Calculated properties

r²SCAN ΔSCF on r²SCAN+rVV10 geometries run on Ru(0001)-(2×2) with 0.25 ML of O in hcp sites, surface Ru atom (bonded to O and 9 Ru, and to C and F of the adsorbate; 1.0 Å below the adsorbate-free surface's top heavy atom) beside reacted CF2 (split into CF (on Ru) and F (on Ru)), surface coverage 0.99 nm⁻² (remark: its lab check passed, but had no case like this; other products may be lower) finished: Fermi-referenced Ru 3d5/2 XPS binding energy calibrated to a single measured peak = 280.32 eV, Ru 3d5/2 BE shift from the substrate signal = 0.32 eV, initial-state part of BE(Ru 3d5/2) − BE(substrate Ru 3d5/2) = 0.38 eV, final-state term of ΔE_B(Ru 3d5/2) relative to the substrate peak = -0.06 eV